Simulation summary

Calculations on the point defect Cd$_\text{In}$ (11-fold site) in In$_4$Ag$_3$ in Amm2 (12.5% Cd) with DFT (r2SCAN) (remark: doubtful) yield a density of states within about 0.4 eV of the Fermi level of 0.305 states/eV per atom. Calculations on the point defect C$_\text{i}^{×}$ in MoNbC$_2$ in P$\bar{3}$m1 (36-atom cell) with DFT (r2SCAN) yield a density of states within about 0.4 eV of the Fermi level of 0.496 states/eV per atom. Calculations on HfSTe in P$\bar{6}$m2 with r2SCAN+rVV10 yield a density of states within about 0.4 eV of the Fermi level of 0.473 states/eV per atom. With DFT-PBEsol, we obtain for the point defect H$_\text{i}^{×}$ in Ge$_2$SiC in Pmn2$_1$ (32-atom cell) a density of states within about 0.4 eV of the Fermi level of 0.249 states/eV per atom. Calculations on B33 NiZr with TPSS (remark: doubtful: the average over energy may be far from the value at the Fermi level itself, and can even change the other way) yield a density of states within about 0.4 eV of the Fermi level of 0.820 states/eV per atom. Calculations on MoPt2-type Ni$_2$V with DFT (r2SCAN) yield a density of states within about 0.4 eV of the Fermi level of 0.816 states/eV per atom. With DFT-PBE, we obtain for neutral antisite vanadium on the cobalt sublattice in A15 CoV$_3$ (32-atom cell) a density of states within about 0.4 eV of the Fermi level of 0.975 states/eV per atom. Calculations on the point defect Va$_\text{O}^{×}$ (next to 1 Ir and 2 Ti) in IrTiO$_4$ in P$\bar{4}$2$_1$m (24-atom cell) with DFT-PBEsol yield a density of states within about 0.4 eV of the Fermi level of 0.373 states/eV per atom. Calculations on the point defect Ta$_\text{Mo}$ (next to 8 Mo) in Mo$_3$W in Cmmm (3.7% Ta) with DFT-PBEsol (remark: doubtful: the k-mesh, or the interpolation on it, may be too coarse) yield a density of states within about 0.4 eV of the Fermi level of 0.550 states/eV per atom. Calculations on Ga$_2$ZrScGe$_2$ in C2 with vdW-DF-cx yield a density of states within about 0.4 eV of the Fermi level of 0.428 states/eV per atom. Calculations on the point defect Ge$_\text{Si}^{×}$ in Co$_3$Ti$_3$GeSi$_2$ in P31m (27-atom cell) with DFT (LDA) yield a density of states within about 0.4 eV of the Fermi level of 0.747 states/eV per atom. Calculations on the point defect Ta$_\text{W}$ in W$_4$ZrHf in F$\bar{4}$3m (1 in 16) with DFT-PBEsol yield a density of states within about 0.4 eV of the Fermi level of 0.510 states/eV per atom. With DFT-PBEsol, we obtain for the point defect As$_\text{Sn}$ in α-tin in Fd$\bar{3}$m (1 in 32) a density of states within about 0.4 eV of the Fermi level of 0.140 states/eV per atom. Calculations on the point defect Ta$_\text{Zr}$ in SnZrS$_2$Te$_2$ in P3m1 (1 in 4) with DFT-PBEsol yield a density of states within about 0.4 eV of the Fermi level of 0.405 states/eV per atom. With DFT (r2SCAN), we obtain for SnSiGe$_2$S$_4$Se$_4$ in Pm a density of states within about 0.4 eV of the Fermi level of 0.104 states/eV per atom. Calculations on bcc lithium with DFT (r2SCAN) yield a density of states within about 0.4 eV of the Fermi level of 0.450 states/eV per atom. Calculations on the point defect Ta$_\text{Nb}$ in NbH (niobium monohydride) in I4/mmm (1 in 16) with optB88-vdW (remark: doubtful: the cells may differ in a second way, such as a distortion that only some of them made, so their differences needn't come from the stated change) yield a density of states within about 0.4 eV of the Fermi level of 0.481 states/eV per atom. Calculations on FeCoC2O6 in R-3 with PBE+U (remark: doubtful) yield a density of states within about 0.4 eV of the Fermi level of 0.075 states/eV per atom and a spin polarisation near the Fermi level of -100 %. With DFT-PBE, we obtain for the point defect C$_\text{N}$ (next to 4 Hf and 2 Zr) in ZrHfN$_2$ in Pmma (1 in 16) a density of states within about 0.4 eV of the Fermi level of 0.245 states/eV per atom. Calculations on PbHg$_3$S$_4$ in Pm$\bar{3}$m with DFT-PBEsol yield a density of states within about 0.4 eV of the Fermi level of 0.256 states/eV per atom, a shear modulus (Hill average) of 25.99 GPa, a Young's modulus (Hill average) of 69.76 GPa and a highest zone-centre vibration of the computed cell of 230.0 cm⁻¹. With DFT-PBEsol, we obtain for Ta3TiC4 in Cmmm a density of states within about 0.4 eV of the Fermi level of 0.306 states/eV per atom. With PBE+D3(BJ), we obtain for NbTaS$_3$Se in P3m1 (remark: doubtful) a density of states within about 0.4 eV of the Fermi level of 0.654 states/eV per atom. Calculations on the point defect Li$_\text{Ag}$ in AgO (silver(II) oxide) in P4$_2$/mmc (25% Li) with DFT-PBEsol (remark: doubtful: the average over energy may be far from the value at the Fermi level itself, and can even change the other way) yield a density of states within about 0.4 eV of the Fermi level of 0.337 states/eV per atom. Calculations on the (11$\bar{2}$0) facet of α-manganese telluride (8.4 Å film) with DFT-PBE (remark: not the ground state) yield a density of states within about 0.4 eV of the Fermi level of 0.770 states/eV per atom, a spin polarisation near the Fermi level of 5.63 % and a largest spin moment on one atom of 3.929 μB. With DFT-PBE, we obtain for MoTiN$_2$ in P$\bar{6}$m2 a density of states within about 0.4 eV of the Fermi level of 0.340 states/eV per atom. Calculations on CrSr$_3$N$_3$ in P6$_3$/m with MS2 yield a density of states within about 0.4 eV of the Fermi level of 0.158 states/eV per atom. Calculations on Fe substituting for Ni in CoNiSi4 in P4/mmm (1 in 4) with DFT (r2SCAN) yield a density of states within about 0.4 eV of the Fermi level of 0.252 states/eV per atom. With DFT-PBEsol, we obtain for CuIr in P4/mmm a density of states within about 0.4 eV of the Fermi level of 1.337 states/eV per atom. Calculations on a neutral Ge vacancy (site 8 of 9) in SnGe3 in Cm (24-atom cell) with DFT (r2SCAN) yield a density of states within about 0.4 eV of the Fermi level of 0.230 states/eV per atom. Calculations on WRe3O12 in Pmm2 with rVV10 (remark: doubtful) yield a density of states within about 0.4 eV of the Fermi level of 0.342 states/eV per atom. With vdW-DF2, we obtain for N substituting for O (next to 1 Hf and 2 Ir) in HfNbIr2O8 in C2/m (12.5% N) (remark: doubtful: the average over energy may be far from the value at the Fermi level itself, and can even change the other way) a density of states within about 0.4 eV of the Fermi level of 0.210 states/eV per atom. With DFT-PBE, we obtain for the point defect Va$_\text{Ta}^{×}$ (site 1 of 2) in TaWTiC$_3$ in Pm (24-atom cell) a density of states within about 0.4 eV of the Fermi level of 0.330 states/eV per atom.